Simulation summary

the RPA on the rivals' mixture (on r2SCAN's orbitals) predicts that Ti<sub>2</sub>Zr<sub>4</sub>La<sub>2</sub>N<sub>9</sub> (C2/m, no. 12) has a RPA energy with respect to decomposition products of 120 meV/atom.

the RPA on the rivals' mixture (on r2SCAN's orbitals) gives ordered Mg<sub>0.25</sub>Zn<sub>0.75</sub>O (R3m, no. 160) a RPA energy with respect to decomposition products of 40 meV/atom.

the RPA on the rivals' mixture (on r2SCAN's orbitals) gives CuScHf2N4 (P-3m1) a RPA energy with respect to decomposition products of 18 meV/atom.

the RPA on the rivals' mixture (on r2SCAN's orbitals) predicts that LiP<sub>3</sub>H<sub>2</sub> (Cc, no. 9) has a RPA energy with respect to decomposition products of 33 meV/atom.